DFT results

With r2SCAN, we obtain for BaF4O4Pd2Sr3 [P4mm] a transport spin polarization of -14 %.